Pd3La3Si [#12] by r2SCAN -> E_form -0.85 eV atom⁻¹
ScCaGe [#129] by r2SCAN -> E_form -0.74 eV atom⁻¹
UTl2RbCl8 [#10] by r2SCAN+rVV10 -> E_form -1.77 eV atom⁻¹
lithium calcium borate [#61] by r2SCAN -> E_form -2.87 eV atom⁻¹